Formula; Case; Method; Remark; Result
hydroxylated α-cristobalite SiO2(101) (single silanols, 4.9 OH/nm²); "band of the bend of OH bonded to Hf and Zr (the higher in wavenumber of 2 such; one mode per cell) at the reacting site after the step Hf-O-H* + ZrCl4 → Hf-O-ZrCl3* + HCl (earlier: HfCl4 binds at O-H and loses Cl as HCl, then H2O replaces the grafted group's Cl with OH, releasing HCl (three times)), lateral cell size 1.6 nm²"; rev-vdW-DF2; "not checked against measurements; the product may have lower forms"; surface-normal component of the infrared intensity per cell 44 km/mol
2×1 Si(001) surface (clean except at the reaction site); band of the bend of CH bonded to three Si (2 modes per cell) at the reacting site before the step Cl* + H* → HCl(g) (at the two atoms of one dimer (Si-Cl and C-H)), lateral cell size 2.4 nm²; PBEsol; "not checked against measurements; rough, from few k-points"; IR intensity per cell summed over both in-plane directions 150 km/mol
β-Si3N4(10-10) with 4.5 NH2 and 4.5 NH per nm²; "band of the antisymmetric Hf-N stretch of N bonded to two C and Hf (mixed with the rock of CH3 bonded to N; one mode per cell) at the reacting site after the step N-H* + Hf(NMe2)4 → N-Hf(NMe2)3* + HNMe2, 1.3 nm² cell"; PBEsol; "not checked against measurements; the product may have lower forms; less sure, as it couples to atoms that were held; rough, from few k-points"; IR intensity per cell summed over both in-plane directions 28 km/mol